DFT results

| compound | space group | functional | hole effective mass along [11−1] [m_0] | hole effective mass along a direction 12° from [111] [m_0] | hole effective mass along a direction 4° from [1−10] [m_0] |
|---|---|---|---|---|---|
| HgPuI3 | P-1 | r²SCAN+rVV10 | 1.1 | 10 | 23 |